Simulation summary

According to LDA on r2SCAN+rVV10 geometries, a freestanding (100)-oriented Hf0.5Zr0.5O2 thin film 6 cation layers thick, cut from the ferroelectric orthorhombic Pca2_1 phase (polar c axis, Hf/Zr ordered in alternate planes, 1 × 2 lateral cell, clean slab, 2 substitutional Sm at Hf sites with 1 vacant O site per 51 Å² cell, dopants in the middle of the slab) (remark: not checked against measurements; the doped film is only metastable; includes a rearrangement of a face) has a solution energy (taking up bixbyite Sm2O3 and giving off monoclinic HfO2) of 0.513 eV per Sm.